Calculated properties

As2B3Sb in Imm2, +1.5% strain applied along the [010] axis by DFT-PBEsol → a 3.482 Å, unit-cell parameter b 10.61 Å, c-axis lattice parameter 4.912 Å, crystal density 5.564 g cm⁻³, mean distance to the closest neighbouring atom 2.107 Å, shortest B nearest-neighbour distance 2.085 Å
Ge4Mg2SSe3Te2 in Cm by DFT (LDA) → calculated E_gap 0.30 eV